Computed values

According to r2SCAN meta-GGA, the coincidence interface of NiAl(110) with Ru(0001) (matched at 8:15 surface cells, rotated by 30°, Ru strained by -0.2% and -2.2%) (remark: this method missed its lab check; an idealized interface) has a Wad of 3.70 J/m2.
According to HSE06 on r2SCAN+rVV10 geometries, a nonpolar o-phase (Pbcn) Hf0.5Zr0.5O2 (100) film with 6 layers of metal ions and vacuum on both sides (indexing cell: 4.9 × 5.7 × 5.2 Å, cation order: alternating Hf/Zr planes, adsorbates: none) (remark: not checked against measurements; the k-mesh can miss a band edge) has an electron affinity measured from the bulk EC to the mean of the two surface vacuum levels of 2.38 eV.
At the r2SCAN meta-GGA level, a Zn atom (neighbours O at 1.91, 1.96, 1.99 and 2.24 Å; nearest metal Ga at 2.90 Å) in amorphous-phase InGaZnO4 (melt-quench model no. 2, without defects) (remark: not checked against measurements; a learned potential made the glass) shows an initial-state Zn 1s core-level binding energy shift relative to the Zn average in the defect-free film of -0.10 eV.
At the r2SCAN-D4//ωB97X-D3(BJ) level, the gas-phase dissociative ionization e⁻ + CuCp(thf) → CuCp⁺ + THF + 2 e⁻ (thf: tetrahydrofuran) (remark: not checked against measurements) shows an Eth (thermochemical, 0 K) of 8.65 eV.
At the PBEsol on HSE06 geometries level, a vacant Si site (Va_Si) in zircon-type HfSiO4 (charge -2, spin 1, about C2 symmetry, nucleus: O with 2 Hf at 2.05 to 2.13 Å and 1 O at 2.22 Å, with the most spin, mean of 2 alike) (remark: this charge is never the stable one) shows a ¹⁷O hyperfine coupling (Axx + Ayy + Azz)/3 of -23.0 MHz, an electron–nuclear dipolar coupling constant T for ¹⁷O (A∥ = A_iso + 2T) of -54.7 MHz, a ¹⁷O nuclear quadrupole coupling e²Qq/h of -11.7 MHz and a N↑ − N↓ in the atom's Voronoi cell of 0.745 electrons.
According to harmonic transition-state theory on rev-vdW-DF2, the reaction N2* → 2 N* on Si-terminated tetragonal MoSi2(112) precovered with 16.9 Si per nm² (surface cell area 1.24 nm²) (remark: this method missed its lab check on clean surfaces' barriers; the layer has a lower arrangement that the search missed; the surface itself rearranges; counts from the reactant's rearranged layer) has a log10 of the reactive sticking coefficient at 300 °C of -7.8.
According to DD-PBE0 on HSE06 geometries, O at an interstitial site (O_i) in 4H-SiC (4H polytype, charge +1, spin 1/2, about Cs symmetry, nucleus: Si with 1 O at 1.76 Å and 3 C at 1.83 to 1.86 Å, 2.55 Å from the atom with the most spin, mean of 2 alike) (remark: the isotropic part lacks core polarization) has an isotropic ²⁹Si hyperfine parameter A_iso of -23.4 MHz and an axial spin-dipolar term b of the ²⁹Si A-tensor (A∥ = a_iso + 2b) of -1.78 MHz.
At the r2SCAN with HSE06 band edges level, C on N's site in BN (F-43m) (remark: a further charge may be stable; this method missed its lab check) shows a most positive stable charge of 0.00 e and a lowest stable net charge of -1 e.
According to transition-state theory on ωB97M-V//r2SCAN+rVV10, the reaction [C2H3O2]* + Hf(NMe2)4 → NMe2* + [C2H3O2]Hf(NMe2)3 (Hf(NMe2)4 = tetrakis(dimethylamido)hafnium) at a full inhibitor layer of acetic acid (bound by AcOH + NH2* → C2H3O2* + NH3; 4.3 per nm²), less one molecule per cell, on a-Si3N4 with an areal density of 4.3 per nm² for NH2 and 4.3 per nm² for NH (10 Pa gas pressure, 1.16 nm² cell) (remark: not checked against measurements; from a constrained structure, not a true saddle; its edge-sharing tetrahedra may be unusually reactive; one patch of a glass that a learned potential made; the separated products may be too high; the slab has a lower form; with estimated vibrations) has a common logarithm of the net per-site reaction rate in s⁻¹ at 150 °C, competition from other reactions ignored of -5.5, a common logarithm of the net per-site reaction rate in s⁻¹ at 250 °C, competition from other reactions ignored of -5.4 and a common logarithm of the net per-site reaction rate in s⁻¹ at 350 °C, competition from other reactions ignored of -5.3.
At the r2SCAN on r2SCAN+rVV10 geometries level, a surface Ru atom (bonded to 9 Ru, and to N of the adsorbate; 1.2 Å below the adsorbate-free surface's top heavy atom) beside intact adsorbed aniline on Ru(0001) with one hcp-bound O atom per four top-layer Ru atoms (2×2 periodicity) (adsorbed at an areal density of 0.99/nm²) shows a Ru Bader charge (ground state) of 0.12 e and a net Bader charge of the core-ionized ruthenium atom, core-hole charge included of -0.17 e.
According to DD-PBE0 on HSE06 geometries, Ir at an interstitial site (Ir_i) in diamond cubic Si (No. 227) (charge 0, spin 1/2, about Cs symmetry, nucleus: Si with 1 Ir at 2.33 Å and 4 Si at 2.33 to 2.60 Å, with the most spin) (remark: the isotropic part lacks core polarization) has an isotropic ²⁹Si hyperfine parameter A_iso of -18.0 MHz and an axial spin-dipolar term b of the ²⁹Si A-tensor (A∥ = a_iso + 2b) of -21.2 MHz.
According to harmonic transition-state theory on RPBE//rev-vdW-DF2, Ta(CH3O)5* → Ta(CH3O)4* + CH3O* on Si-terminated TaSi2(10-12) (remark: the reactant is unbound in this method, so this means little) has a 200 °C forward rate constant, log10(k/s⁻¹) of 11.4, a 300 °C forward rate constant, log10(k/s⁻¹) of 11.5 and a 400 °C forward rate constant, log10(k/s⁻¹) of 11.6.
According to ωB97M-V/C-PCM//B3LYP-D4 with no outer waters and a literature proton hydration energy, the aqueous half-reaction [SnF2(H2O)4]²⁺ + 2 e⁻ ⇌ [SnF2(H2O)] + 3 H2O (remark: the same calculation in ωB97M-V/SMD missed its lab check) has an E° vs SHE of 1.17 V.
At the r2SCAN meta-GGA level, a Si-on-O substitution (Si_O) in B-Ta2O5 (No. 15) (Wyckoff position 4e, coordinated by 2 Ta at 1.91 Å on average) shows a Bader charge on Si for defect charge state q = +6 of 3.33 e, a Bader charge on Si for defect charge state q = +4 of 2.48 e and a Bader charge on Si for defect charge state q = +2 of 2.05 e.
According to HSE06 ΔSCF on r2SCAN+rVV10 geometries, a Si atom (in SiH3; bonded to 3 H, and to O of the surface) of reacted SiH4 (split into SiH3 (on O) and H (on Zr)) on clean (-111) face of ZrO2 in the monoclinic phase (adsorbed at an areal density of 0.75/nm²) (remark: its lab check passed, but had no case like this; other products may be lower) has an EB(Si 2p3/2) (adsorbate-free surface E_vac = 0, calibrated to one experimental line) of 105.76 eV.
According to HSE06 + Boltzmann transport with a constant relaxation time, intermetallic SrIn2 (No. 194) (relaxed using the r2SCAN functional) (remark: the same calculation in r2SCAN missed its lab check on Hall coefficients for a constant mean free path; the mean Hall coefficient's sign depends on the scattering that is assumed; may not be converged; so anisotropic that a polycrystal's value can lie far from the mean) has an ordinary low-field Hall coefficient RH for B ∥ a at 295 K (negative for electrons) of 86.2 ×10⁻¹⁰ m³/C, a low-field ordinary Hall coeff. (295 K, B ∥ c, n-type negative) of 6.63 ×10⁻¹⁰ m³/C and an ordinary ⟨RH⟩ (295 K, B → 0, orientation average) of 59.7 ×10⁻¹⁰ m³/C.